{"formula": "Ba1 Sb1 Tl1(10-10) surface", "sg": "P63mc", "case": "12.6 Å thick", "xc": "HISS+SOC", "calculated energy band gap [eV]": 0.48}
{"formula": "Mn4 Ni1 Pd3", "sg": "Fmmm", "xc": "HSE06 hybrid DFT", "calculated energy band gap [eV]": 0.00}
{"formula": "ordered Sn0.25Si0.75Se2", "sg": "C2", "xc": "RS-DDH", "calculated energy band gap [eV]": 2.94}
{"formula": "Ga1 Pt1 S1(100) surface", "sg": "P21", "case": "11.0 Å thick", "xc": "HISS", "calculated energy band gap [eV]": 0.67}
{"formula": "Ba1 S3 Te1", "sg": "Pnma", "xc": "WC", "calculated energy band gap [eV]": 1.80}
{"formula": "V(111) surface", "sg": "Im-3m", "case": "12.0 Å thick", "xc": "HSE06 hybrid DFT", "calculated energy band gap [eV]": 0.00, "observed": "bulk V (Im-3m): band gap 0 eV (a metal, no gap)"}
{"formula": "SrNi2In2", "sg": "C2/m", "xc": "HSE06 hybrid DFT", "calculated energy band gap [eV]": 0.00}
{"formula": "Y2TeS", "sg": "P63/mmc", "case": "(11-20) surface, 6.0 Å film", "xc": "GGA-PBEsol", "calculated energy band gap [eV]": 0.00}
{"formula": "Al2 Nb1 Ni1(100) surface", "sg": "I-4m2", "case": "3.8 Å thick", "xc": "MS1", "calculated energy band gap [eV]": 0.00}
{"formula": "Al1 Cu4 Ta1", "sg": "F-43m", "xc": "GGA-PBEsol", "calculated energy band gap [eV]": 0.00}
{"formula": "Au5 Ga2 Zn2(001) surface", "sg": "C2/m", "case": "10.5 Å thick", "xc": "HSEsol", "calculated energy band gap [eV]": 0.00}
{"formula": "La5 Ru1 Sn2(010) surface", "sg": "Pbam", "case": "6.2 Å thick", "xc": "HSE06 hybrid DFT", "calculated energy band gap [eV]": 0.00}